rutile iron(II) fluoride (No. 136); DFT (PBE) (remark: not the ground state; doubtful); frequency of the lowest Γ-point optical mode (negative values denote imaginary frequencies) 73.86 cm⁻¹
WMoO6 (P4mm), at 1.5 GPa; DFT (PBE) (remark: doubtful); frequency of the lowest Γ-point optical mode (negative values denote imaginary frequencies) -329.1 cm⁻¹
ordered HgS0.5Se0.5 (No. 156), -1% strain applied along the [0001] axis; r2SCAN meta-GGA; frequency of the lowest Γ-point optical mode (negative values denote imaginary frequencies) 18.76 cm⁻¹
ordered InP0.4As0.6 (No. 44), +2% (010) biaxial strain, out-of-plane dimension fixed; DFT (PBE); frequency of the lowest Γ-point optical mode (negative values denote imaginary frequencies) 45.31 cm⁻¹
GaYN2 (P-4m2); DFT (PBE); frequency of the lowest Γ-point optical mode (negative values denote imaginary frequencies) 159.7 cm⁻¹; ⟨ε_∞⟩ 7.133
hcp lithium; revPBE; frequency of the lowest Γ-point optical mode (negative values denote imaginary frequencies) 136.8 cm⁻¹
InBN2 (No. 187); rVV10; frequency of the lowest Γ-point optical mode (negative values denote imaginary frequencies) -280.3 cm⁻¹
SnSi3C4 (Amm2), -1.6% uniaxial strain along [100]; SevenNet-l3i5 (machine-learned potential); frequency of the lowest Γ-point optical mode (negative values denote imaginary frequencies) 149.4 cm⁻¹
Ga3Al2As3Bi2 (No. 160); MACE-MPA-0 (machine-learned potential); frequency of the lowest Γ-point optical mode (negative values denote imaginary frequencies) 28.37 cm⁻¹
NiIrGeSi (No. 11); PET-OMat-S (machine-learned potential); frequency of the lowest Γ-point optical mode (negative values denote imaginary frequencies) 89.77 cm⁻¹
K4SbTaO6 (No. 143), -4.5% [0001] uniaxial strain, lateral dimensions fixed; DFT (PBE); frequency of the lowest Γ-point optical mode (negative values denote imaginary frequencies) 60.76 cm⁻¹
SrGeS3 (R32); MACE-MPA-0 (machine-learned potential); frequency of the lowest Γ-point optical mode (negative values denote imaginary frequencies) 30.22 cm⁻¹
SnGeSe2 (Cm); PET-OMat-S (machine-learned potential); frequency of the lowest Γ-point optical mode (negative values denote imaginary frequencies) 69.14 cm⁻¹
Ga2Cs2Br3F3 (No. 160); PET-MAD-S 1.6 (machine-learned potential); frequency of the lowest Γ-point optical mode (negative values denote imaginary frequencies) -40.48 cm⁻¹
NbCo2Al (P4/mmm); SevenNet-l3i5 (machine-learned potential); frequency of the lowest Γ-point optical mode (negative values denote imaginary frequencies) 119.9 cm⁻¹
4H-silicon carbide, under biaxial strain of +1.2% in the (0001) plane; DFT (PBE); frequency of the lowest Γ-point optical mode (negative values denote imaginary frequencies) 190.8 cm⁻¹; ⟨ε_∞⟩ 7.183; vs experiment: unstrained SiC (4H, P63mc): electronic permittivity = 6.78 (along c)